Relaxed structures from a DFT study of Zn on Si's site near the interface of amorphous SiO2 on amorphous InGaZnO4

They can include metastable forms and reference structures, such as a clean host or a free molecule. Learned potentials proposed many of the starting structures, and made any amorphous part.

A periodic cell (Ga20In20O150Si34Zn21, charge -1, net moment 1 μB), relaxed in HSE06:
245
Lattice="11 0 0 0 11 0 0 0 26.3236" pbc="T T T"
O 6.91 4.566 0.008
Si 9.315 10.056 0.075
O 7.625 9.953 0.171
O 9.77 0.535 0.329
O 6.766 1.899 0.443
Zn 8.899 2.157 0.524
O 1.539 7.525 0.518
O 4.695 3.744 0.575
Zn 0.413 5.836 0.583
Ga 6.297 0.158 0.713
O 2.195 2.539 0.729
O 2.175 10.494 0.813
In 5.382 5.798 0.882
O 9.497 6.088 0.943
O 6.608 7.475 1.097
O 9.982 9.067 1.204
In 8.572 7.618 1.841
Ga 0.916 8.718 1.924
Zn 3.001 3.892 1.983
O 9.079 3.204 2.144
In 1.93 1.027 2.192
O 1.04 4.749 2.187
O 6.049 10.775 2.474
O 4.319 5.408 2.666
Zn 4.614 9.384 2.727
O 2.727 8.469 2.842
Ga 10.698 3.606 2.854
O 10.987 7.479 3.096
O 0.755 10.257 3.113
O 5.998 2.83 3.2
O 0.451 2.003 3.304
O 3.129 2.539 3.445
Zn 7.862 2.472 3.399
O 3.518 10.94 3.364
O 8.151 8.539 3.645
Ga 5.543 4.503 3.794
Zn 3.661 6.992 3.751
Zn 7.414 10.295 3.846
O 7.006 5.601 3.927
Zn 0.804 5.897 3.905
In 5.043 1.196 4.025
O 8.552 0.844 4.219
Ga 2.239 9.852 4.157
O 5.137 8.213 4.278
O 10.351 4.512 4.492
In 10.635 0.616 4.637
In 9.943 8.155 4.761
O 2.42 6.132 4.942
Zn 6.835 7.387 4.856
Ga 2.554 2.194 5.173
O 6.178 10.884 5.269
O 1.727 0.553 5.394
In 8.406 4.927 5.371
O 4.753 4.566 5.459
O 7.284 3.165 5.608
O 2.609 9.009 5.712
O 10.513 9.839 5.702
O 8.588 6.942 5.817
O 4.247 1.865 5.904
Zn 5.064 9.313 5.984
O 0.182 7.015 6.1
O 1.858 3.556 6.244
In 7.923 1.254 6.346
O 10.1 1.854 6.297
Zn 10.865 3.647 6.33
Ga 3.143 4.968 6.294
Ga 1.884 7.521 6.524
Ga 5.644 3.521 6.748
O 6.231 7.946 6.97
O 9.444 4.782 7.28
In 1.991 10.479 7.253
O 2.981 6.369 7.455
Ga 10.002 6.622 7.498
O 8.163 10.521 7.457
O 6.12 1.829 7.604
Zn 10.03 9.828 7.587
O 4.24 10.145 7.562
Ga 4.492 0.968 7.656
O 6.577 4.909 7.692
O 3.98 3.879 7.903
Ga 7.52 8.856 7.898
O 2.727 1.258 8.16
O 9.211 8.125 8.246
O 1.582 8.617 8.186
Zn 10.351 1.651 8.338
O 8.479 2.227 8.437
Zn 5.701 6.63 8.414
O 0.304 10.976 8.442
Ga 2.385 3.01 8.472
Ga 7.952 4.021 8.61
O 0.551 3.254 8.736
O 0.353 6.162 8.778
Ga 6.802 1.468 9.392
In 2.282 6.965 9.409
O 4.339 7.638 9.511
O 6.835 9.109 9.602
O 5.01 0.708 9.67
Ga 10.774 4.681 9.654
In 4.74 9.617 9.723
Zn 4.819 4.069 9.836
O 6.613 3.288 9.923
O 8.94 4.892 9.925
Zn 0.913 9.639 10
O 3.106 3 10.261
O 6.285 6.129 10.432
O 3.487 5.545 10.564
O 7.651 0.69 10.816
O 2.852 10.119 10.76
In 8.341 9.652 10.915
O 10.293 10.337 10.853
In 3.15 1.114 11.047
O 1.377 7.983 11.099
Ga 7.925 5.83 11.224
O 0.527 4.959 11.319
Ga 4.771 6.717 11.329
O 9.748 2.477 11.43
Zn 2.362 4.277 11.531
O 8.952 7.288 11.659
In 7.715 2.612 11.82
Ga 10.576 0.876 11.87
O 1.273 1.572 12.009
O 4.744 8.463 12.083
O 5.693 2.467 12.33
In 0.125 6.894 12.363
Zn 10.529 3.826 12.597
O 7.564 4.603 12.551
In 2.7 8.894 12.757
O 7.559 9.457 12.82
O 3.597 1.137 13.108
O 4.564 5.697 13.072
O 9.934 0.006 13.426
O 2.187 6.841 13.384
Si 5.122 1.532 13.549
O 2.455 4.165 13.457
O 10.114 5.494 13.574
Zn 8.508 7.875 13.556
Ga 5.751 9.177 13.556
O 5.92 0.116 13.663
O 10.394 8.359 13.72
Zn 7.907 0.142 13.781
O 1.367 10.093 13.769
In 5.974 4.235 13.919
Si 3.12 5.611 13.91
O 8.217 2.027 13.971
In 1.891 2.082 14.022
O 10.831 2.679 14.13
Si 10.838 9.848 14.178
O 6.697 7.787 14.464
O 4.091 9.222 14.534
O 5.162 2.543 14.778
Si 9.436 2.512 14.952
Si 9.72 5.381 15.149
O 8.96 3.983 15.435
O 6.351 5.334 15.535
O 3.442 5.637 15.483
O 8.677 6.608 15.474
Si 7.029 6.74 15.683
O 10.37 10.02 15.731
O 2.132 2.049 15.98
O 0.084 5.38 15.963
Si 4.072 9.722 16.097
O 9.72 1.538 16.2
O 5.417 10.597 16.296
O 2.775 10.572 16.492
O 7.924 10.767 16.527
Si 9.533 0.008 16.698
Si 3.569 5.127 17.031
O 4.434 3.78 17.086
O 6.643 7.402 17.101
O 4.215 8.489 17.105
Si 2.497 1.043 17.156
Si 6.53 0.203 17.277
O 6.336 1.803 17.4
Si 0.544 5.498 17.52
O 2.072 4.912 17.584
O 0.396 7.01 17.909
Si 5.234 7.53 17.904
O 3.824 1.45 18.006
Si 4.996 2.562 17.954
O 4.408 6.157 17.97
O 1.3 0.975 18.227
O 9.985 10.792 18.218
O 10.555 4.531 18.406
O 6.472 10.572 18.762
Si 10.976 0.748 19.095
O 10.107 2.093 19.307
O 5.671 8.151 19.344
O 5.412 3.118 19.422
Zn 1.169 7.4 19.521
O 2.468 8.779 19.645
Si 10.348 3.631 19.718
Si 5.886 9.656 19.95
O 0.361 0.129 20.524
O 1.955 5.987 20.463
O 4.443 10.129 20.507
O 3.125 3.607 20.588
O 0.627 3.652 20.664
Si 4.7 3.81 20.686
O 9.094 4.129 20.663
O 5.045 5.397 20.801
O 0.251 8.482 20.772
Si 3.307 9.079 20.996
Si 1.89 4.556 21.056
O 6.831 9.777 21.253
Si 0.704 9.863 21.464
O 4.02 7.794 21.717
Si 4.908 6.475 21.994
O 2.254 9.828 21.978
O 5.16 3.098 22.054
Si 8.871 3.98 22.25
O 6.436 6.928 22.311
O 7.69 2.947 22.595
O 1.908 4.661 22.699
O 8.867 8.048 22.814
O 10.804 9.95 22.801
Si 6.762 10.356 22.78
O 6.095 0.826 22.874
Si 6.225 2.418 23.017
O 10.226 3.512 22.986
O 8.504 5.416 22.984
Si 7.794 6.887 23.141
O 8.31 10.593 23.207
O 4.319 5.666 23.302
Si 9.429 9.459 23.425
O 6.044 9.343 23.793
Si 2.89 5.107 23.864
O 5.87 2.864 24.542
Si 10.609 3.516 24.553
O 2.323 6.389 24.713
O 0.769 2.435 24.84
O 3.005 3.775 24.823
O 7.502 6.915 24.754
O 9.675 9.301 25.014
O 3.007 0.978 25.113
O 2.83 9.124 25.083
O 10.895 5.007 25.163
O 9.174 3.229 25.299
Si 2.284 2.434 25.428
In 8.693 5.315 25.562
In 6.152 8.454 25.588
Si 2.729 7.608 25.692
Si 3.178 10.526 25.869
Si 6.005 3.214 26.106
O 4.278 7.29 26.179
O 4.784 10.34 26.315

A periodic cell (Ga20In20O150Si35Zn20), relaxed in r2SCAN:
245
Lattice="11 0 0 0 11 0 0 0 26.3236" pbc="T T T"
O 6.913 4.542 0.025
Si 9.343 10.125 0.093
O 4.747 10.293 0.14
O 7.651 9.993 0.176
O 6.717 1.904 0.413
O 9.77 0.574 0.542
O 1.595 7.458 0.537
O 4.647 3.796 0.561
Zn 0.515 5.758 0.563
Ga 6.295 0.165 0.744
Zn 8.833 2.169 0.654
O 2.194 2.494 0.717
O 2.078 10.409 0.815
In 5.476 5.808 0.99
O 9.62 5.998 1.006
O 10.058 9.025 1.084
O 6.747 7.455 1.186
In 8.748 7.571 1.921
Ga 0.958 8.754 1.876
Zn 3.028 3.886 1.974
In 1.897 1.014 2.199
O 9.048 3.268 2.215
O 1.098 4.736 2.2
O 6.088 10.801 2.509
O 4.33 5.416 2.701
Zn 4.633 9.398 2.688
O 2.723 8.473 2.837
Ga 10.704 3.64 2.876
O 10.956 7.508 3.073
O 0.742 10.262 3.144
O 6.017 2.857 3.172
O 0.458 2.036 3.328
O 3.522 10.946 3.313
O 3.157 2.55 3.44
Zn 7.875 2.508 3.512
O 8.207 8.573 3.671
Ga 5.577 4.519 3.811
Zn 3.687 7.012 3.751
O 7.037 5.642 3.92
Zn 0.822 5.94 3.889
Zn 7.428 10.301 3.882
In 5.052 1.213 4.009
O 5.161 8.239 4.243
Ga 2.261 9.861 4.155
O 8.574 0.844 4.257
O 10.386 4.563 4.509
In 10.661 0.633 4.67
In 9.988 8.21 4.807
O 2.433 6.16 4.934
Zn 6.859 7.428 4.856
Ga 2.582 2.233 5.172
O 6.174 10.897 5.289
O 1.777 0.581 5.392
In 8.422 4.967 5.391
O 4.786 4.606 5.467
O 7.31 3.175 5.583
O 2.678 9.027 5.707
O 10.618 9.864 5.786
O 4.284 1.91 5.916
O 8.611 6.988 5.859
Zn 5.043 9.322 5.968
O 0.212 7.023 6.109
O 10.133 1.891 6.317
O 1.89 3.58 6.273
Zn 10.895 3.684 6.338
Ga 3.171 5.005 6.287
In 7.946 1.262 6.374
Ga 1.914 7.55 6.52
Ga 5.653 3.527 6.75
O 6.227 7.949 6.932
O 9.469 4.795 7.296
In 2.015 10.508 7.253
O 3.03 6.407 7.449
Ga 10.024 6.646 7.515
O 8.194 10.514 7.467
O 6.159 1.846 7.621
O 4.264 10.158 7.574
Ga 4.533 0.977 7.659
O 6.617 4.93 7.665
Zn 10.062 9.846 7.659
O 4.026 3.924 7.906
Ga 7.53 8.842 7.868
O 2.772 1.283 8.201
O 1.59 8.639 8.179
Zn 10.388 1.684 8.348
O 9.228 8.141 8.294
Zn 5.684 6.624 8.37
O 0.344 0.021 8.469
O 8.513 2.235 8.462
Ga 2.418 3.053 8.45
Ga 7.984 4.044 8.604
O 0.581 3.276 8.74
O 0.376 6.178 8.786
Ga 6.846 1.474 9.425
In 2.3 6.981 9.407
O 4.367 7.639 9.488
O 6.852 9.098 9.58
O 5.061 0.719 9.69
Ga 10.794 4.692 9.666
In 4.772 9.618 9.742
Zn 4.859 4.124 9.84
O 6.643 3.312 9.925
O 8.958 4.915 9.934
Zn 0.956 9.667 9.985
O 3.15 3.052 10.245
O 6.291 6.121 10.43
O 3.496 5.574 10.577
O 2.857 10.132 10.738
O 10.328 10.329 10.842
O 7.704 0.706 10.872
In 8.389 9.605 10.865
In 3.173 1.138 10.957
O 1.404 8.023 11.1
Ga 7.941 5.873 11.216
O 0.558 4.986 11.322
Ga 4.784 6.743 11.327
O 9.794 2.536 11.411
Zn 2.386 4.285 11.527
O 8.994 7.324 11.642
Ga 10.581 0.9 11.805
In 7.76 2.709 11.797
O 1.285 1.59 11.939
O 4.756 8.513 12.039
O 5.731 2.518 12.345
In 0.158 6.924 12.355
Zn 10.619 3.833 12.618
O 7.612 4.679 12.583
In 2.697 8.954 12.748
O 7.578 9.475 12.781
O 3.627 1.113 13.035
O 4.562 5.726 13.082
O 9.935 0.069 13.397
O 2.188 6.879 13.402
Si 5.127 1.544 13.531
O 2.443 4.175 13.451
Zn 8.532 7.92 13.532
Ga 5.767 9.2 13.516
O 5.942 0.133 13.641
Zn 7.915 0.242 13.558
O 10.252 5.502 13.62
O 10.419 8.414 13.718
O 1.371 10.19 13.802
In 5.96 4.231 13.89
Si 3.108 5.625 13.902
In 1.903 2.01 13.952
O 8.216 2.115 13.966
O 10.861 2.668 14.155
Si 10.827 9.916 14.175
O 6.663 7.731 14.335
O 4.094 9.192 14.521
O 5.123 2.538 14.781
Si 9.447 2.552 14.958
Si 9.779 5.457 15.167
O 8.679 6.657 15.383
O 9.081 4.041 15.497
O 6.375 5.303 15.532
O 3.405 5.629 15.491
Si 7.026 6.734 15.58
O 10.326 10.073 15.735
O 2.261 2.039 15.897
O 0.067 5.67 16.1
Si 4.076 9.677 16.089
O 9.631 1.571 16.224
O 5.408 10.578 16.252
O 2.767 10.516 16.509
Si 9.484 0.044 16.727
O 7.897 10.707 16.722
Si 3.564 5.15 17.037
O 6.683 7.462 16.974
Si 2.547 1.032 17.088
O 4.294 3.726 17.114
O 4.23 8.459 17.137
Si 6.453 0.169 17.32
O 6.321 1.784 17.393
O 2.071 5.177 17.701
Si 0.516 5.627 17.651
Si 5.318 7.482 17.841
Si 4.978 2.539 17.942
O 4.565 6.074 17.913
O 3.839 1.389 18.02
O 1.302 1.095 18.103
O 10.015 10.882 18.244
O 0.216 7.088 18.278
O 10.562 4.559 18.446
O 6.161 10.556 18.799
Si 9.931 7.806 19.031
Si 0.084 0.791 19.072
O 5.805 7.994 19.306
O 5.436 3.099 19.407
O 10.327 2.143 19.524
Si 10.402 3.72 19.815
O 2.724 7.186 19.792
Si 5.62 9.502 19.896
O 4.007 9.525 20.181
O 3.206 4.05 20.315
O 10.65 8.589 20.277
O 0.62 0.005 20.368
O 1.708 6.389 20.482
Si 4.769 3.832 20.661
O 0.666 4.047 20.749
O 9.101 4.132 20.721
Si 3.184 8.336 20.913
Si 2.007 4.846 21.016
O 5.35 5.312 20.987
Si 0.486 9.622 21.181
O 6.356 9.772 21.297
O 1.918 9.012 21.613
O 4.94 2.952 22.011
O 4.085 7.518 21.989
Si 5.145 6.324 22.229
Si 8.83 3.928 22.303
O 7.521 3.017 22.538
O 6.595 6.965 22.466
O 2.215 4.91 22.609
O 10.753 9.931 22.577
Si 6.614 10.324 22.804
O 9.018 7.999 22.899
O 6.019 0.82 22.976
Si 6.087 2.418 23.019
O 10.159 3.335 23.012
O 8.222 10.514 22.955
O 8.594 5.361 23.098
Si 7.958 6.86 23.283
Si 9.421 9.521 23.347
O 4.616 5.481 23.541
Si 3.087 5.035 23.945
O 6.026 9.341 23.92
O 5.774 2.915 24.531
Si 10.584 3.377 24.584
O 2.979 3.617 24.728
O 0.746 2.283 24.83
O 2.492 6.274 24.815
O 7.671 6.927 24.886
O 9.714 9.614 24.925
O 3.006 0.873 25.134
O 2.877 9.046 25.106
O 10.948 4.869 25.162
O 9.152 3.13 25.35
Si 2.261 2.319 25.423
In 8.751 5.228 25.668
In 6.252 8.43 25.697
Si 2.825 7.546 25.764
Si 3.165 10.44 25.926
Si 5.952 3.229 26.103
O 4.371 7.304 26.286

A periodic cell (Ga40In40O300Si69Zn41), relaxed in HSE06:
490
Lattice="11 11 0 -11 11 0 0 0 26.3236" pbc="T T T"
O -6.271 10.342 0.033
O -4.113 4.574 0.056
Si -1.707 10.119 0.147
Si 9.291 10.118 0.075
O 4.722 10.343 0.081
O -3.399 9.994 0.186
O 7.606 9.993 0.205
O 9.732 11.581 0.43
O -4.331 12.92 0.404
O 6.692 12.92 0.397
O 1.556 7.503 0.534
O -1.288 11.582 0.528
O -6.395 14.805 0.509
O 1.558 18.496 0.533
Zn -2.178 2.186 0.578
Zn 0.447 5.81 0.576
Zn -2.207 13.184 0.626
O 4.634 14.804 0.558
Zn 0.456 16.799 0.575
O 2.157 2.513 0.682
Ga -4.754 11.179 0.722
Ga 6.25 11.186 0.725
O 2.17 13.511 0.721
O -8.898 10.456 0.804
O 2.086 10.462 0.812
In 5.411 5.812 0.936
In -5.599 5.827 0.954
O -1.454 6.061 0.993
O -1.441 17.03 1.017
O 6.715 7.429 1.12
O -4.338 7.477 1.141
O -0.989 20.054 1.096
O -1.021 9.06 1.193
In -2.367 7.597 1.904
Ga 0.916 8.741 1.92
In -2.315 18.61 1.89
Ga 0.932 19.751 1.901
Zn 2.987 3.886 1.955
Zn 2.996 14.887 1.98
O -1.959 3.245 2.173
O 1.049 4.741 2.183
In -9.107 12.025 2.181
In 1.882 12.024 2.199
O -1.975 14.261 2.207
O 1.05 15.743 2.194
O -4.961 10.792 2.484
O 6.039 10.812 2.488
O 4.319 5.414 2.675
Zn -6.396 9.397 2.739
Zn 4.592 9.415 2.707
O 4.314 16.424 2.695
O -8.296 8.48 2.849
O 2.7 8.484 2.843
Ga -0.319 3.623 2.857
Ga -0.325 14.631 2.871
O -0.043 7.497 3.095
O -10.268 10.271 3.115
O 0.73 10.27 3.134
O -0.055 18.515 3.08
O -5.018 13.846 3.19
O 5.984 13.854 3.191
O 0.427 2.016 3.294
O -7.505 10.95 3.337
O 3.492 10.957 3.34
O 0.424 13.025 3.313
O -7.889 13.541 3.415
O 3.114 13.546 3.439
Zn -3.153 13.516 3.503
Zn 7.849 13.507 3.461
O 8.175 8.575 3.646
Zn 3.655 7.01 3.742
O -2.841 8.559 3.674
Zn 7.401 10.315 3.85
Ga -5.458 15.514 3.805
Ga 5.546 15.52 3.812
Zn 3.649 18.008 3.766
O -3.99 5.624 3.935
Zn 0.798 5.917 3.898
Zn -3.595 10.311 3.858
O -3.995 16.617 3.931
Zn 0.794 16.931 3.887
In -5.971 12.203 4.007
In 5.024 12.213 4.011
O 5.134 8.234 4.239
Ga -8.778 9.874 4.162
Ga 2.227 9.87 4.163
O 8.546 11.856 4.236
O -5.87 8.222 4.272
O -2.456 11.851 4.254
O -0.647 4.536 4.492
O -0.648 15.554 4.502
In -0.371 0.634 4.643
In -0.371 11.632 4.653
Zn 6.832 7.414 4.827
In -1.047 8.184 4.789
In -1.052 19.188 4.792
O 2.416 6.15 4.932
Zn -4.165 7.407 4.869
O 2.399 17.154 4.947
Ga -8.448 13.211 5.153
Ga 2.548 13.215 5.17
O -4.849 10.894 5.268
O 6.153 10.899 5.265
In -2.59 4.952 5.38
O -9.269 11.569 5.382
O 1.731 11.57 5.393
In -2.595 15.97 5.386
O -6.246 15.585 5.465
O 4.752 15.593 5.47
O -3.702 14.183 5.593
O 7.29 14.181 5.59
O -8.393 9.026 5.713
O 2.624 9.024 5.71
O -0.451 9.857 5.733
O -0.444 20.861 5.727
O -2.401 6.962 5.84
O -2.424 17.984 5.826
O -6.752 12.886 5.888
O 4.247 12.893 5.897
Zn -5.947 9.321 5.977
Zn 5.045 9.321 5.959
O 0.19 7.029 6.107
O 0.177 18.039 6.123
O 1.862 3.569 6.228
O 1.858 14.572 6.249
O -0.896 1.874 6.298
Zn -0.127 3.664 6.325
Ga 3.136 4.983 6.28
In 7.925 12.268 6.35
O -0.892 12.881 6.306
Zn -0.133 14.676 6.326
Ga 3.135 15.986 6.294
In -3.069 12.27 6.365
Ga 1.891 7.539 6.523
Ga 1.885 18.538 6.53
Ga -5.361 14.532 6.746
Ga 5.638 14.534 6.748
O 6.213 7.949 6.939
O -4.77 7.952 6.957
In -9.019 10.494 7.248
O -1.549 4.793 7.287
In 1.986 10.496 7.25
O -1.555 15.808 7.288
O 2.984 6.378 7.448
O 8.167 10.517 7.43
Ga -0.993 6.639 7.503
O -2.834 10.525 7.451
O 2.979 17.383 7.459
Ga -0.983 17.639 7.531
Zn -0.967 9.844 7.609
O -6.757 10.152 7.561
O 4.24 10.157 7.551
Ga -6.502 11.973 7.628
Ga 4.497 11.977 7.63
O -4.879 12.845 7.6
O 6.123 12.842 7.595
Zn -0.967 20.846 7.603
O -4.41 4.915 7.682
O -4.415 15.912 7.69
Ga 7.518 8.85 7.849
Ga -3.476 8.858 7.883
O -7.015 14.888 7.9
O 3.986 14.895 7.907
O 1.599 8.63 8.19
O -8.261 12.262 8.151
O 2.739 12.268 8.161
O 1.594 19.633 8.203
Zn -0.64 1.667 8.334
O -1.786 8.139 8.262
Zn -0.634 12.672 8.336
O -1.792 19.141 8.265
Zn -5.289 6.632 8.404
Zn 5.708 6.631 8.393
O -2.519 13.231 8.438
O 8.48 13.226 8.432
Ga 2.396 3.012 8.465
O -10.691 10.993 8.454
O 0.312 10.994 8.453
Ga 2.395 14.019 8.475
Ga -3.034 4.027 8.595
Ga -3.037 15.029 8.606
O 0.565 3.264 8.719
O 0.564 14.266 8.744
O 0.356 6.179 8.785
O 0.36 17.176 8.808
In 2.297 6.963 9.401
Ga -4.2 12.48 9.398
Ga 6.8 12.472 9.387
In 2.299 17.97 9.418
O -6.644 7.638 9.51
O 4.359 7.628 9.501
Ga -0.213 4.683 9.641
O -4.16 9.12 9.587
O 6.83 9.11 9.555
In -6.254 9.621 9.701
In 4.738 9.615 9.679
O -5.977 11.713 9.669
O 5.024 11.708 9.661
Ga -0.208 15.683 9.675
Zn -6.173 15.073 9.818
Zn 4.828 15.08 9.831
O -2.046 4.869 9.931
O -4.379 14.298 9.931
O 6.621 14.294 9.913
O -2.043 15.868 9.934
Zn 0.937 9.639 9.992
Zn 0.938 20.628 9.996
O -7.88 13.993 10.254
O 3.124 14.005 10.262
O -4.694 6.137 10.425
O -4.678 17.141 10.443
O 3.51 5.54 10.556
O 3.506 16.552 10.576
O 2.869 10.112 10.74
In 8.352 9.652 10.829
O -8.129 10.112 10.766
O -3.328 11.708 10.817
O 7.671 11.694 10.808
In -2.644 9.667 10.876
O -0.685 10.325 10.856
O -0.691 21.306 10.851
In -7.822 12.107 11.03
In 3.185 12.106 11.017
O 1.402 7.977 11.098
O 1.408 18.983 11.124
Ga -3.056 5.835 11.211
Ga -3.046 16.816 11.229
O 0.557 4.944 11.301
Ga -6.206 6.724 11.326
Ga 4.793 6.711 11.316
O 0.547 15.952 11.339
O -1.212 2.454 11.411
Zn 2.389 4.27 11.521
O -1.215 13.474 11.458
Zn 2.384 15.276 11.535
O -2.011 7.279 11.642
O -1.973 18.231 11.678
In -3.244 13.631 11.81
In 7.751 13.649 11.769
Ga -0.401 0.847 11.857
Ga -0.391 11.864 11.863
O 1.297 1.535 12.011
O 1.306 12.554 11.994
O 4.737 8.443 12.084
O -6.235 8.461 12.091
In 0.14 6.873 12.335
O 5.736 13.456 12.326
O -5.255 13.468 12.359
In 0.158 17.888 12.382
O -3.415 4.614 12.542
Zn -0.402 3.781 12.579
Zn -0.422 14.812 12.63
O -3.378 15.602 12.577
In 2.708 8.869 12.741
O 7.556 9.421 12.726
In -8.283 8.902 12.768
O -3.415 9.47 12.787
O 4.576 5.668 13.065
O -7.364 12.116 13.094
O 3.639 12.12 13.083
O 4.596 16.694 13.083
O 2.195 6.811 13.38
O -1.037 11.001 13.431
O 9.956 10.989 13.428
O 2.22 17.844 13.41
O 2.466 4.13 13.45
O -0.846 5.454 13.544
Zn -2.456 7.896 13.512
Ga -5.204 9.169 13.539
Ga 5.757 9.155 13.533
Si 5.162 12.511 13.535
O 2.489 15.159 13.465
Zn -2.468 18.892 13.512
O 5.942 11.082 13.644
Zn 7.921 11.143 13.574
Si -5.849 12.517 13.559
O -0.573 8.343 13.708
O -5.038 11.11 13.681
Zn -3.057 11.178 13.727
O -0.725 16.464 13.673
O -9.615 10.082 13.838
O 1.398 10.083 13.768
O -0.587 19.35 13.757
Si 3.129 5.58 13.891
O 8.223 13.008 13.895
In -5.015 15.209 13.894
In 6.002 15.21 13.899
Si 3.153 16.607 13.911
In 1.913 2.032 14.012
O -2.732 13.061 14.022
In 1.941 13.053 13.987
O -0.154 2.633 14.135
Si -0.133 9.832 14.164
O -0.106 13.654 14.158
Si -0.157 20.841 14.216
O 6.722 7.766 14.414
O -4.225 7.789 14.459
O -6.854 9.195 14.542
O 4.107 9.163 14.552
O -5.829 13.525 14.791
O 5.207 13.513 14.774
Si -1.58 2.474 14.902
Si -1.493 13.51 14.991
Si -1.251 5.323 15.105
Si -1.204 16.416 15.215
O -2.05 3.949 15.384
O -2.299 17.605 15.444
O -4.633 5.333 15.51
O 3.445 5.604 15.472
O -2.257 6.561 15.478
O -4.614 16.306 15.51
O 3.449 16.625 15.499
O -1.871 14.986 15.553
Si -3.94 17.718 15.626
Si -3.902 6.713 15.654
O -0.6 9.987 15.725
O -0.671 21.02 15.768
O 0.124 5.247 15.921
O 2.216 13.002 15.941
O -8.825 12.974 15.973
Si -6.857 9.673 16.104
Si 4.091 9.669 16.106
O -1.387 1.517 16.177
O -1.224 12.514 16.233
O 0.077 16.641 16.155
O -5.538 10.583 16.306
O 5.403 10.6 16.269
O -8.167 10.492 16.534
O 2.78 10.495 16.54
O -3.032 10.739 16.57
O 7.892 10.675 16.741
Si -1.427 10.98 16.689
Si 9.48 11.009 16.733
Si 3.607 5.098 17.007
O 6.703 7.391 17.045
Si 3.637 16.114 17.028
O -4.25 7.362 17.092
O -6.681 8.437 17.11
Si -8.43 11.983 17.145
Si 2.528 12.002 17.127
O -6.591 14.716 17.068
O 4.431 14.73 17.074
O 4.274 8.461 17.156
Si -4.43 11.183 17.293
Si 6.457 11.15 17.345
Si 0.6 5.548 17.432
O -4.61 12.788 17.416
O 6.335 12.76 17.474
O 2.109 4.98 17.623
O 0.471 7.122 17.587
O 2.142 15.972 17.66
Si 0.613 16.493 17.655
O 4.519 6.07 17.927
Si -5.655 7.474 17.893
Si 5.317 7.456 17.873
Si -5.967 13.532 17.936
O -7.112 12.397 18.01
O 3.819 12.413 18.029
Si 4.985 13.528 17.97
O 4.52 17.097 17.974
O -0.946 10.717 18.209
O 10.001 10.918 18.249
O -9.599 11.923 18.249
O 1.303 12 18.172
O 0.555 17.983 18.296
O -0.428 4.769 18.458
O -0.361 15.513 18.508
O -4.514 10.548 18.779
O 6.157 10.516 18.807
Si 0.053 0.821 19.084
Zn -0.02 7.87 19.083
Si 0.023 11.711 19.07
O -0.627 2.261 19.337
O 5.779 7.977 19.345
O -5.203 8.069 19.341
O -0.869 13.035 19.328
O -5.572 14.119 19.407
O 5.337 14.112 19.444
O 2.597 19.086 19.613
Si -0.589 3.811 19.741
Si 1.132 18.405 19.728
O 2.599 7.311 19.788
Si -0.628 14.555 19.781
Si 5.601 9.493 19.914
Si -5.118 9.593 19.923
O 3.989 9.544 20.192
O 3.205 4.138 20.312
O -6.654 9.933 20.322
O 1.62 6.428 20.36
O -10.638 11.124 20.501
O 0.502 11.052 20.453
O 3.129 15.1 20.475
O 0.165 19.479 20.453
O -0.517 8.639 20.575
O 1.279 17.07 20.617
O 0.664 4.076 20.712
O -1.896 4.167 20.653
O 0.672 14.536 20.727
Si -6.241 14.86 20.653
Si 4.704 14.876 20.695
O -1.886 15.066 20.687
Si 3.13 8.407 20.946
Si -7.667 8.807 20.866
O 5.317 16.362 20.905
Si 1.977 4.909 20.979
O -5.635 16.325 20.994
Si 1.764 15.626 21.126
Si 0.406 9.691 21.326
O -4.288 9.765 21.289
O 6.33 9.801 21.306
Si 0.632 20.774 21.322
O -6.944 7.648 21.748
O 1.893 9.11 21.657
O -8.809 9.569 21.718
O 4.018 7.508 21.956
O -6.098 13.971 21.994
O 4.949 14.008 22.036
Si -5.965 6.414 22.097
Si -2.177 4.019 22.239
Si 5.106 6.343 22.218
Si -2.205 14.925 22.265
O -4.514 6.992 22.459
O 6.528 7.025 22.479
O -3.513 14.015 22.501
O 7.531 14.096 22.501
O 2.172 5.045 22.564
O 1.91 15.763 22.72
O -0.177 20.858 22.697
O -0.224 10.019 22.768
Si -4.295 10.363 22.808
Si 6.656 10.376 22.788
O -2.013 18.994 22.831
O -2.101 8.111 22.925
O 8.275 10.522 22.877
O -5 11.817 22.866
O -0.853 3.448 22.975
O -2.429 5.467 22.977
O 6.096 11.882 22.964
Si -4.942 13.412 22.976
Si 6.119 13.482 23.01
O -0.889 14.373 23.018
O -2.474 16.375 22.984
Si -3.125 6.92 23.236
O -2.738 10.652 23.17
Si -3.074 17.864 23.229
Si 9.412 9.485 23.335
O 4.375 16.575 23.346
O 4.565 5.508 23.525
Si -1.588 9.567 23.459
Si 3.027 5.094 23.919
O -4.959 9.366 23.866
O 6.083 9.418 23.928
Si 2.93 16.065 23.914
O -5.254 13.876 24.498
O 5.806 13.984 24.519
Si -0.464 3.462 24.552
Si -0.459 14.437 24.582
O 2.902 3.665 24.676
O 0.682 2.356 24.812
O 2.451 6.325 24.807
O -3.416 6.914 24.842
O 0.718 13.366 24.839
O 2.966 14.685 24.776
O 2.383 17.331 24.777
O -3.336 17.924 24.836
O -1.4 20.525 24.927
O -1.299 9.505 25.035
O -8.179 9.084 25.081
O 2.835 9.092 25.097
O -8.066 11.914 25.081
O 2.962 11.924 25.109
O -0.117 4.943 25.157
O -0.129 15.934 25.16
O -1.899 3.205 25.3
Si 2.202 2.361 25.388
Si 2.233 13.371 25.427
O -1.882 14.18 25.352
In -4.804 8.457 25.649
In -2.305 5.285 25.656
In 6.243 8.441 25.664
In -2.298 16.261 25.683
Si 2.761 18.585 25.731
Si 2.782 7.597 25.757
Si -7.865 10.488 25.878
Si 3.138 10.493 25.904
Si -5.088 14.231 26.063
Si 5.945 14.258 26.103
O -6.687 7.308 26.217
O 4.332 7.341 26.264
O -4.146 15.557 26.295
